| Crystal | Symmetry | Theory | Result |
|---|---|---|---|
| GeAs2Se4 | #166 | HSE06 hybrid DFT | theoretical energy gap 0.84 eV |
| strontium bismuth selenide (Sr3Bi2Se6) | #63 | HSE06+D3 | V/N 28.4 A^3/atom |
| Sn2ZnCdCu4S8 | #111 | r2SCAN meta-GGA | density ρ 4.69 g/cm³; decomposition energy (negative if stable) 10 meV per atom; atomization energy per atom 3.55 eV atom⁻¹ |
| VBi8Sb7O32 | #2 | G0W0 with spin-orbit coupling | theoretical energy gap 3.04 eV |